DFT results

the CsCl-type RhAl(110) / 7 atomic planes of N-terminated rock-salt TaN(111) / CsCl-type RhAl(110) junction, listed from the bottom up, matched at 8:12:8 surface cells, strained by up to 2.9%, each crystal's close-packed rows turned from the last one's by 7° then 7° / r²SCAN (remark: an idealized interface; a layer is distorted or partly rebuilt) / net Bader charge per area of the lower RhAl 4.8 e/nm² / net Bader charge per area of the TaN -9.7 e/nm² / net Bader charge per area of the upper RhAl 4.8 e/nm²